DFT results

[PBEsol on HSE06 geometries] diamond cubic Si (space group Fd-3m), Te on Si's site next to Te on Si's site, charge +1, spin 1/2, about C3v symmetry, nucleus: Si with 3 Si at 2.33 to 2.34 Å and 1 Te at 2.57 Å, with the most spin, mean of 3 alike (remark: probably depends on the cell's size; the isotropic part lacks core polarization): Fermi-contact hyperfine coupling a for silicon-29 = -6.77 MHz, ²⁹Si dipolar hyperfine coupling T (A∥ = a_iso + 2T) = -7.19 MHz
[DD-RSH-CAM] cubic ordered Mg0.75Cd0.25Te (space group P-43m, #215), Y_Cd center, an ordered alloy (remark: a lower state may be missing; a charge may not be stable; this method missed its lab check on levels): ZPL energy for hole capture by the 0 charge state = 3.13 eV, relaxation energy E_rel (hole capture, initial charge 0) = 0.69 eV, mean phonon energy E_ph for capture of a hole by the 0 charge state = 20 meV, lower limit of the Huang-Rhys parameter for hole capture at q = 0 = 34.9, classical hole capture barrier from the configuration coordinate diagram (initial charge 0) = 2.14 eV, luminescence band maximum for radiative capture of a hole by the defect with charge 0 = 2.43 eV